Calculated properties

optB86b-vdW on r2SCAN geometries gives K in solid solution in Si2Ta (P6222) (chemical-potential range limited by precipitation of the pure elements or by vacancies forming spontaneously, without other compounds as competing phases) (remark: the same calculation in r2SCAN missed its lab check) an activation energy for Si-vacancy-mediated diffusion at equilibrium under Ta-rich conditions, referenced to the most stable site of 1.88 eV and an activation energy for Si-vacancy-mediated diffusion at equilibrium under Si-rich conditions, referenced to the most stable site of 3.79 eV. PBEsol on r2SCAN geometries gives Ge in solid solution in Si2Ti (Cmcm) (chemical-potential range limited by precipitation of the pure elements or by vacancies forming spontaneously, without other compounds as competing phases) (remark: the same calculation in r2SCAN missed its lab check) an activation energy for Si-vacancy-mediated diffusion at equilibrium under Ti-rich conditions, referenced to the most stable site of 0.78 eV and an activation energy for Si-vacancy-mediated diffusion at equilibrium under Si-rich conditions, referenced to the most stable site of 1.79 eV. RPBE on r2SCAN geometries predicts that dissolved In in CoSi2 (Fm-3m) (rich limits set by the pure elements or spontaneous vacancies, ignoring other compounds) (remark: the same calculation in r2SCAN missed its lab check; may not be converged with the cell's size; this route is in doubt) has an activation energy for Si-vacancy-mediated diffusion at equilibrium under Co-rich conditions, referenced to the most stable site of 2.35 eV and an activation energy for Si-vacancy-mediated diffusion at equilibrium under Si-rich conditions, referenced to the most stable site of 2.97 eV. optB86b-vdW on r2SCAN geometries gives dissolved Cd in RhSi (Pnma) (rich limits set by the pure elements or spontaneous vacancies, ignoring other compounds) (remark: the same calculation in r2SCAN missed its lab check) an activation energy for Si-vacancy-mediated diffusion at equilibrium under Rh-rich conditions, referenced to the most stable site of 2.18 eV and an activation energy for Si-vacancy-mediated diffusion at equilibrium under Si-rich conditions, referenced to the most stable site of 5.21 eV.